Task: estimate the DFT (r2SCAN) result for an O atom (bonded to 3 In and 1 Zn; 3.51 Å from the defect) at an O vacancy holding one H (charge -1; as H on metal; the missing O was bonded to 2 In and 1 Ga; nearest metals In at 1.6 Å, In at 2.0 Å, In at 2.9 Å, In at 3.5 Å and Ga at 3.5 Å) in a-InGaZnO₄ (low density, 5.24 g/cc) (remark: such values missed their lab check; a learned potential made the glass; metals trap two of the electrons, and in HSE06 such forms are almost never as stable as charge +1).
Answer: ¹⁷O C_Q 1.93 MHz and quadrupole asymmetry parameter η 0.74